cubic SnCuNi2 [#225] by rSCAN -> density of states N(E) averaged over approximately EF ± 0.2 eV 0.509 states/eV per atom, mean Fermi speed 6.609 10⁵ m/s
hexagonal CoTiSi [#189] by r2SCAN -> density of states N(E) averaged over approximately EF ± 0.2 eV 0.647 states/eV per atom
PtAl [R-3m] by PBEsol -> density of states N(E) averaged over approximately EF ± 0.2 eV 0.264 states/eV per atom, mean Fermi speed 9.763 10⁵ m/s
trigonal InAuSe2 [#156] by LDA -> density of states N(E) averaged over approximately EF ± 0.2 eV 0.187 states/eV per atom, mean Fermi speed 3.468 10⁵ m/s
rhombohedral AlCuMo3Nb3 [#146], +1.2% shear strain between [11-20] and [0001] by PBEsol -> density of states N(E) averaged over approximately EF ± 0.2 eV 1.027 states/eV per atom, strain energy 0.698 meV atom⁻¹, tangential stress 1.240 GPa
tetragonal HgCdO2 [#123], +0.8% biaxial strain in the (001) plane by PBE -> density of states N(E) averaged over approximately EF ± 0.2 eV 0.154 states/eV per atom, mean Fermi speed 3.598 10⁵ m/s, strain energy 0.386 meV atom⁻¹, mean in-plane stress σ∥ (positive = tensile) 0.750 GPa
Sn4C3Ge [P3m1] by rev-vdW-DF2 -> density of states N(E) averaged over approximately EF ± 0.2 eV 0.224 states/eV per atom
rhombohedral Ni3RuSi4 [#146] by WC -> density of states N(E) averaged over approximately EF ± 0.2 eV 0.349 states/eV per atom
CsCl-type AlRh by rSCAN -> density of states N(E) averaged over approximately EF ± 0.2 eV 0.258 states/eV per atom, mean Fermi speed 5.985 10⁵ m/s
PtTe2 [P-3m1] by r2SCAN+rVV10 -> density of states N(E) averaged over approximately EF ± 0.2 eV 0.383 states/eV per atom, mean Fermi speed 5.566 10⁵ m/s
LiScCu2O4 [P4/mmm] by r2SCAN -> density of states N(E) averaged over approximately EF ± 0.2 eV 0.194 states/eV per atom
monoclinic SnGe7 [#8], +2% biaxial strain in the (001) plane by SCAN -> density of states N(E) averaged over approximately EF ± 0.2 eV 0.028 states/eV per atom
Mg3PbS4 [Pm-3m], on the lattice of Mg3CdS4 by RPBE -> density of states N(E) averaged over approximately EF ± 0.2 eV 0.024 states/eV per atom
hexagonal BiWF [#187], at 1 GPa by rev-vdW-DF2 -> density of states N(E) averaged over approximately EF ± 0.2 eV 1.150 states/eV per atom
monoclinic Sn2NiCu3Ag2 [#6] by AM05 -> density of states N(E) averaged over approximately EF ± 0.2 eV 0.341 states/eV per atom
Zn3Sb2 [Pn-3m] by PBE+D3(BJ) (remark: doubtful) -> density of states N(E) averaged over approximately EF ± 0.2 eV 0.217 states/eV per atom
InGaAsBi [Cm], on the lattice of InGaAsSb by PBEsol (remark: doubtful) -> density of states N(E) averaged over approximately EF ± 0.2 eV 0.052 states/eV per atom
monoclinic Sn2Si2CGe3 [#6] by PBE -> density of states N(E) averaged over approximately EF ± 0.2 eV 0.044 states/eV per atom
tetragonal Cd2Ca2O3S [#123] by PBE (remark: doubtful) -> density of states N(E) averaged over approximately EF ± 0.2 eV 0.012 states/eV per atom
orthorhombic Ta2TiZrSi2 [#38], at 12 GPa by SCAN -> density of states N(E) averaged over approximately EF ± 0.2 eV 0.726 states/eV per atom
monoclinic Tl2Ga2SbBi3 [#6] by revTPSS -> density of states N(E) averaged over approximately EF ± 0.2 eV 0.480 states/eV per atom
rhombohedral PdNi [#166] by LDA -> density of states N(E) averaged over approximately EF ± 0.2 eV 1.630 states/eV per atom, mean Fermi speed 2.923 10⁵ m/s, largest local magnetic moment (spin contribution) 0.769 μ_B
orthorhombic TiSi [#65], -1.2% uniaxial strain along [001] by r2SCAN -> density of states N(E) averaged over approximately EF ± 0.2 eV 0.518 states/eV per atom, mean Fermi speed 4.940 10⁵ m/s
Ti2Co3Al3 [P-4m2], +1.5% biaxial strain in the (001) plane, other dimensions held by PBE -> density of states N(E) averaged over approximately EF ± 0.2 eV 1.024 states/eV per atom, strain energy 5.558 meV atom⁻¹, mean in-plane stress σ∥ (positive = tensile) 4.580 GPa